Calculations on an Al atom (bonded to 3 Cl, and to 2 O of the surface) of intact adsorbed AlCl3 on bare amorphous Al2O3 (coverage 0.90 per nm²) with PBEsol ΔSCF on r2SCAN+rVV10 geometries (remark: its lab check passed, but had no case like this; one small patch, and a learned potential made the glass; partly dissociated, with a bond stretched by over 18%; a bond of the surface opens) yield an aluminum 2p3/2 core-electron binding energy shift (ΔCEBE) from the same level in the substrate of 1.08 eV.